| Compound | Symmetry | Case | Method | Net moment [μB/atom] |
|---|---|---|---|---|
| NiFe2W | I-4m2 | (100) surface, film 3.6 angstroms in thickness | DFT-HSE06 | 1.34 |